Computed values

With PBEsol, we obtain for Cu3Al (C2/m) (remark: doubtful: it relaxed to a cell whose proportions differ from the given one's by over 8%) an average DOS within approximately ±0.4 eV of the Fermi level of 0.274 states/eV per atom. Calculations on a neutral Pd vacancy (site 2 of 5) in ZrPd14Bi (P4/mmm) (32-atom cell) with SOGGA yield an average DOS within approximately ±0.4 eV of the Fermi level of 1.037 states/eV per atom. Calculations on Ti4O5 (I4/m) with LDA yield an average DOS within approximately ±0.4 eV of the Fermi level of 0.504 states/eV per atom. Calculations on a Ni_{Pt} center in PtPdF5 (C2/c) (1 in 4) with r2SCAN yield an average DOS within approximately ±0.4 eV of the Fermi level of 0.205 states/eV per atom, a spin polarization P close to the Fermi level of 2.29 %, a net spin magnetic moment per cell of 2 μB and a largest single-site spin moment (m_max) of 1.700 μB. With r2SCAN, we obtain for Hf2Zr5C3N4 (Cm) an average DOS within approximately ±0.4 eV of the Fermi level of 0.219 states/eV per atom. With r2SCAN, we obtain for a Rh_{Mo}^0 center in MoRh2 (Cmcm) (36-atom cell) an average DOS within approximately ±0.4 eV of the Fermi level of 0.756 states/eV per atom. Calculations on a Ni_{Ru}^0 center in RuNi6Cu (P4/mmm) (32-atom cell) with PBEsol yield an average DOS within approximately ±0.4 eV of the Fermi level of 1.518 states/eV per atom, a spin polarization P close to the Fermi level of -21.05 %, a net spin magnetic moment per cell of 9.376 μB and a largest single-site spin moment (m_max) of 0.661 μB. With AM05, we obtain for a Ta_{W}^0 center in TaNbWMo (Cmm2) (36-atom cell) (remark: doubtful) an average DOS within approximately ±0.4 eV of the Fermi level of 0.739 states/eV per atom. With r2SCAN, we obtain for a Nb_{Co} center in CsCl-type CoSi (Pm-3m) (1 in 16) an average DOS within approximately ±0.4 eV of the Fermi level of 0.264 states/eV per atom, a spin polarization P close to the Fermi level of 0.81 %, a net spin magnetic moment per cell of 11.89 μB and a largest single-site spin moment (m_max) of 0.982 μB. With WC, we obtain for Ta4AlB10 (P6/mmm) an average DOS within approximately ±0.4 eV of the Fermi level of 0.259 states/eV per atom. Calculations on a Ge_{Sb} center in Sc4BiSb2 (I-42d) (1 in 8) with r2SCAN yield an average DOS within approximately ±0.4 eV of the Fermi level of 0.932 states/eV per atom. Calculations on Pt substituting for Ni in Ni3N (P6322) (1 in 18) with HSE06 yield an average DOS within approximately ±0.4 eV of the Fermi level of 0.373 states/eV per atom. Calculations on a Sb_{P} center (site 1 of 2) in hexagonal ZrP (P63/mmc) (1 in 16) with TM yield an average DOS within approximately ±0.4 eV of the Fermi level of 0.339 states/eV per atom. Calculations on VCrRu2 (P4/mmm) with LDA yield an average DOS within approximately ±0.4 eV of the Fermi level of 1.363 states/eV per atom, a spin polarization P close to the Fermi level of 34.85 % and a largest single-site spin moment (m_max) of 1.863 μB. Calculations on Zr2Sn3S3Se7 (Cm) with LDA yield an average DOS within approximately ±0.4 eV of the Fermi level of 0.257 states/eV per atom. Calculations on a Li_{Mg} center in Mg2Pt9Ag (P4/mmm) (1 in 4) with PBEsol yield an average DOS within approximately ±0.4 eV of the Fermi level of 0.764 states/eV per atom. With vdW-DF, we obtain for a Hf_{Ta}^0 center in Hf2TiTaN (P4/mmm) (30-atom cell) an average DOS within approximately ±0.4 eV of the Fermi level of 0.772 states/eV per atom. With r2SCAN, we obtain for Zr3Pd2Zn7 (C2/m) an average DOS within approximately ±0.4 eV of the Fermi level of 0.794 states/eV per atom. With PBEsol, we obtain for a S_{C} center in Ta2GaC MAX phase (1 in 8) an average DOS within approximately ±0.4 eV of the Fermi level of 0.402 states/eV per atom. With HSE06, we obtain for a Pd_{Al} center in B2 NiAl (Pm-3m) (1 in 16) an average DOS within approximately ±0.4 eV of the Fermi level of 0.308 states/eV per atom. With optPBE-vdW, we obtain for a H_{i}^0 center in Zr3ZnIn2 (P4/mmm) (24-atom cell) an average DOS within approximately ±0.4 eV of the Fermi level of 0.700 states/eV per atom. With r2SCAN, we obtain for a Cu_{Rh} center (site 2 of 2) in HfRh6Sb (P4/mmm) (1 in 24) an average DOS within approximately ±0.4 eV of the Fermi level of 0.701 states/eV per atom. With r2SCAN, we obtain for Ir4Ni4Pd (I4/mmm) an average DOS within approximately ±0.4 eV of the Fermi level of 1.071 states/eV per atom, a spin polarization P close to the Fermi level of -16.81 %, a largest single-site spin moment (m_max) of 0.795 μB and a formation energy referenced to the I4/mmm phases of Ir4Ni5 and Ir4Pd5 of 12.30 meV/atom. With LDA, we obtain for a Va_{W}^0 center (site 4 of 4) in V5W11 (P4/mmm) (32-atom cell) an average DOS within approximately ±0.4 eV of the Fermi level of 0.684 states/eV per atom. With r2SCAN, we obtain for Ru2NiCu (P2/m) an average DOS within approximately ±0.4 eV of the Fermi level of 1.214 states/eV per atom. Calculations on TiCo2Ga (Fm-3m) with vdW-DF2 yield an average DOS within approximately ±0.4 eV of the Fermi level of 0.576 states/eV per atom, a spin polarization P close to the Fermi level of 44.44 % and a largest single-site spin moment (m_max) of 0.562 μB. With HSE06, we obtain for a Vac_{N}^0 center (site 4 of 6) in Ga4N3As (Pm) (32-atom cell) an average DOS within approximately ±0.4 eV of the Fermi level of 0.092 states/eV per atom. With MS-B86bl, we obtain for MoCuAl2 (Cmmm) an average DOS within approximately ±0.4 eV of the Fermi level of 0.379 states/eV per atom. Calculations on SrAg2GeSi (I4mm) with r²SCAN+SOC yield an average DOS within approximately ±0.4 eV of the Fermi level of 0.300 states/eV per atom. With TM, we obtain for W2B (I4/mcm) an average DOS within approximately ±0.4 eV of the Fermi level of 0.536 states/eV per atom. With r²SCAN+rVV10, we obtain for La2ZrPd9 (P4/mmm) an average DOS within approximately ±0.4 eV of the Fermi level of 0.211 states/eV per atom. Calculations on a neutral Ca-on-Al antisite (site 2 of 3) in Ca2YAl9 (R-3m) (48-atom cell) with HSE06 yield an average DOS within approximately ±0.4 eV of the Fermi level of 0.350 states/eV per atom.